Compound; Space group; System; Method; Remark; ²⁷Al isotropic hyperfine coupling constant [MHz]; Axial part b of the aluminum-27 hyperfine interaction (A∥ = A_iso + 2b) [MHz]
alpha-Al2O3; R-3c; Ta on Al's site, charge -3, spin 1/2, about C1 symmetry, nucleus: Al with 5 O at 1.82 to 2.10 Å, 2.52 Å from the atom with the most spin; PBEsol on HSE06 geometries; "this charge is never the stable one; the isotropic part lacks core polarization"; 92.0; 5.54
AlN; -; defect pair of Li at the Al position and S at the N position (Li_{Al}–S_{N}), charge +1, spin 1, about Cs symmetry, nucleus: Al with 4 N at 1.88 to 1.90 Å, 4.62 Å from the atom with the most spin, mean of 2 alike; PBEsol on HSE06 geometries; the isotropic part lacks core polarization; 1.51; 0.48